With PBE0-D3(BJ)/SMD//B3LYP-D4, we obtain for the aqueous oxidation of the Si-Si bond of Si(OH)3-SiH2OH (a cluster model of silicon) by H2O2 (3 further explicit waters, etchant at 1 mol/L, multistep oxidation) (remark: this method missed its lab check) a Gibbs energy of the reactant complex relative to the separated reactants (25 °C) of 7.8 kJ/mol, a Gibbs energy of the first transition state relative to the separated reactants (Si-O forms and 2 H transfers, 25 °C) of 71.0 kJ/mol, a Gibbs energy of the first intermediate relative to the separated reactants (adduct, 25 °C) of 61.9 kJ/mol, a Gibbs energy of the second intermediate relative to the separated reactants (adduct, 25 °C) of 52.3 kJ/mol, a Gibbs energy of the third transition state relative to the separated reactants (Si-O forms, Si-Si breaks, O-O breaks and 2 H transfers, 25 °C) of 82.6 kJ/mol and a Gibbs energy of the product complex relative to the separated reactants (25 °C) of -554.3 kJ/mol. With r²SCAN+rVV10, we obtain for a metal-ferroelectric-metal stack of (001)-oriented P4mm PbTiO<sub>3</sub> and Pt(001) electrodes at zero bias (17 cation planes thick, ending in PbO, fcc Pt strained to fit the film, abrupt single-domain model, with Ba in place of all the outermost cations at its top interface, polarized away from the top interface, at the interface that the polarization points toward) (remark: not checked against measurements) an areal density of contacts from the film's Pb to the electrode's Pt of 6.6 per nm², a shortest length of contacts from the film's Pb to the electrode's Pt of 2.66 Å and a mean length of contacts from the film's Pb to the electrode's Pt of 2.66 Å. With r2SCAN, we obtain for an In atom (with a share of the trapped electrons; neighbours O at 2.12, 2.24, 2.33 and 2.45 Å; nearest metal In at 2.99 Å; 2.13 Å from the defect) at an O vacancy holding one H (charge -1; as H on metal; the missing O was bonded to 4 In; nearest metals In at 1.5 Å, In at 2.1 Å, In at 2.2 Å, In at 2.5 Å and Zn at 3.7 Å) in amorphous phase of In-Ga-Zn-O with 5:1:6 cation stoichiometry (remark: a learned potential made the glass; it may ionize in a larger cell; metals trap two of the electrons, and in HSE06 such forms are almost never as stable as charge +1) a gain of s electrons in the atom's sphere (relative to the same atom without the defect) of 0.19. Calculations on Ce on Al's site in ScAl7N8 in Cm (an ordered alloy, on the 2a site with 4 N neighbours at a mean 1.91 Å) with HSE06 (remark: not checked against measurements) yield an emission width at 300 K (electron capture at charge +1) of 0.59 eV.